Simulation summary

LDA gives a sheet of ZrNiBi in Cmcm (2 layers) an electronic DOS in a window of about ±0.2 eV centered on the Fermi energy of 0.603 states/eV per atom.
HSE06+D3(BJ) gives an atomically thin sheet of monoclinic VZrSe4 in P2/m, monoclinic (number of layers: 1) an electronic DOS in a window of about ±0.2 eV centered on the Fermi energy of 0.228 states/eV per atom, a spin polarization ratio near the Fermi energy of 54.57 % and a largest local spin magnetic moment μ_spin of 1.707 μB.
HSE06 predicts that the (110) surface of TaCu2Al in P4mm (9.9 Å film) has an electronic DOS in a window of about ±0.2 eV centered on the Fermi energy of 0.414 states/eV per atom.
r2SCAN+rVV10 predicts that the orthorhombic NiNb5 (1 0 0) surface in Cmmm, orthorhombic (9.1 Å thick film) has an electronic DOS in a window of about ±0.2 eV centered on the Fermi energy of 1.141 states/eV per atom.